Calculated properties

Q: What does hybrid DFT (HSE06) give for NH on S's site in free-standing monolayer 2H-WS2?
A: The stable charge state at midgap Fermi level is 0.00 e and the only stable defect charge is 0.00 e.

Q: What does dielectric-dependent range-separated hybrid r2SCAN give for the Se-vacancy defect in a free-standing WSe<sub>2</sub> monolayer (2H, tensile strain ε<sub>xx</sub> = ε<sub>yy</sub> = 4%)?
A: The stable charge state at midgap Fermi level is 0.00 e, the maximum stable charge state is 0.00 e and the lower end of the range of stable charges is -1 e.

Q: What does r2SCAN+rVV10 give for an adatom of Cl on free-standing monolayer 2H-MoS2?
A: The stable charge state at midgap Fermi level is 0.00 e.

Task: estimate the r2SCAN+rVV10 result for a single Na atom adsorbed on a suspended 2H-MoTe<sub>2</sub> monolayer.
Answer: stable charge state at midgap Fermi level 1 e

Q: What does dielectric-dependent range-separated hybrid r2SCAN give for free-standing hexagonal BN monolayer with one B atom replaced by W?
A: The stable charge state at midgap Fermi level is 0.00 e, the maximum stable charge state is 1 e and the lower end of the range of stable charges is -1 e.

Task: estimate the r2SCAN+rVV10 result for Se-site NH substitutional in a freestanding trigonal-prismatic (2H) MoSe<sub>2</sub> monolayer.
Answer: stable charge state at midgap Fermi level 0.00 e

Task: estimate the hybrid DFT (HSE06) result for CH on P's site in free-standing monolayer phosphorene.
Answer: stable charge state at midgap Fermi level 0.00 e and only stable defect charge 0.00 e

Q: What does dielectric-dependent range-separated hybrid r2SCAN give for Ir on Pt's site beside a vacancy of S in free-standing monolayer 1T-PtS2?
A: The stable charge state at midgap Fermi level is 0.00 e, the maximum stable charge state is 1 e and the lower end of the range of stable charges is -1 e.

Task: estimate the dielectric-dependent range-separated hybrid r2SCAN result for free-standing 1T-PtSe<sub>2</sub> monolayer with Ru at the Pt site.
Answer: stable charge state at midgap Fermi level 0.00 e, maximum stable charge state 1 e and lower end of the range of stable charges -1 e

Q: What does rev-vdW-DF2 give for S substituting for Se in free-standing monolayer InSe?
A: The stable charge state at midgap Fermi level is 0.00 e.

Q: What does rev-vdW-DF2 give for S substituting for Ga in free-standing monolayer GaS (remark: a further charge may be stable)?
A: The stable charge state at midgap Fermi level is -1 e.